Simulation summary

## Cd2ZnTeO6 [R3]
DFT-r2SCAN results
mass per unit volume: 6.92 g/cc
decomposition energy ΔEd (compound minus competing phases): 26 meV per atom
E_coh per atom: 3.64 eV/atom